DFT results

formula & symmetry & system & theory & average DOS within approximately ±0.2 eV of the Fermi level [states/eV per atom] \\
\hline
TiPtSe2Te2 & Cm & sheet, 3 layers & rev-vdW-DF2 & 0.252 \\